Calculated properties

- MoSi₂ (space group I4/mmm), V_Mo–S complex, S next to 5 Si: r²SCAN S Bader charge -1.54 e, V_Bader(S) 17.2 Å3